DFT results

Calculations on tetragonal InGaB2N4 (#121) with TASK yield a hole mass (harmonic mean over directions) of 0.488 m_e.

With HSE06+D3, we obtain for monoclinic C12H12Se4 (#12) (P = 4.5 GPa) a calculated band gap of 2.0 eV.

With LDA, we obtain for triclinic C10H20MgO12 (#2) (P = 0.5 GPa) a mean electron effective mass of 1.97 m_e.

With AM05, we obtain for monoclinic Ta2O5 (#12) a calculated band gap of 3.3 eV. Measurements on Ta2O5 (phase not stated) find a band gap of 4.0 eV (n-type).